Compound & Symmetry & System & Theory & Remark & Result \\
\hline
CoPd2 & I4/mmm, No. 139 & (001) face, t_film = 16.6 Å & r2SCAN+rVV10 & - & density of states within about 0.2 eV of the Fermi level 0.701 states/eV per atom; spin polarisation near the Fermi level -55.07 %; largest spin moment on one atom 2.259 μB \\
VSn3SSe7 & Cm, No. 8 & 2D slab, layer count 1 & BEEF-vdW & - & density of states within about 0.2 eV of the Fermi level 0.263 states/eV per atom; spin polarisation near the Fermi level 45.94 %; largest spin moment on one atom 0.986 μB \\
Ir2Rh & - & (001)-oriented film, film thickness ~11 Å & rev-vdW-DF2 & - & density of states within about 0.2 eV of the Fermi level 1.106 states/eV per atom \\
Ti3Ni & Cmcm, No. 63 & - & LDA & - & density of states within about 0.2 eV of the Fermi level 1.098 states/eV per atom \\
Mg2Hf2Pt3 & R-3m, No. 166 & (10-11) face, t_film = 7.8 Å & r²SCAN & - & density of states within about 0.2 eV of the Fermi level 0.441 states/eV per atom \\
TaW4 & I4/m, No. 87 & (100) face, t_film = 7.1 Å & r²SCAN & - & density of states within about 0.2 eV of the Fermi level 0.758 states/eV per atom \\
La4RhIn & C2/c, No. 15 & (001) face, t_film = 11.2 Å & HISS & - & density of states within about 0.2 eV of the Fermi level 0.800 states/eV per atom \\
LaCu2SnSb & - & (110)-oriented film, t_film ≈ 9 Å, surface ∥ parent {100}_tet, Au replacing the outermost Cu & PBEsol & - & density of states within about 0.2 eV of the Fermi level 0.450 states/eV per atom \\
In2Se & Cmcm, No. 63 & (001) face, t_film = 9.0 Å & PBEsol & - & density of states within about 0.2 eV of the Fermi level 0.381 states/eV per atom \\
MnPt2Al & - & (110)-oriented film, film thickness ~12 Å & LDA & not the ground state & density of states within about 0.2 eV of the Fermi level 0.496 states/eV per atom; spin polarisation near the Fermi level -28.50 %; largest spin moment on one atom 4.240 μB \\
CaY3Zr2N6 & C2/m, No. 12 & (100) face, t_film = 7.1 Å & r2SCAN+rVV10+SOC & - & density of states within about 0.2 eV of the Fermi level 0.166 states/eV per atom \\
Hf2CrN3 & Immm & (001) surface, 9.2 Å film & WC & - & density of states within about 0.2 eV of the Fermi level 0.439 states/eV per atom; spin polarisation near the Fermi level -14.01 %; largest spin moment on one atom 2.366 μB \\